{"compound": "CsCl-type MnZn", "method": "r²SCAN", "imaginary part of the interband dielectric function at 0.5 eV": 21, "imaginary part of the interband dielectric function at 0.75 eV": 15, "imaginary part of the interband dielectric function at 1 eV": 13, "imaginary part of the interband dielectric function at 1.25 eV": 13, "imaginary part of the interband dielectric function at 1.5 eV": 33, "imaginary part of the interband dielectric function at 2 eV": 12}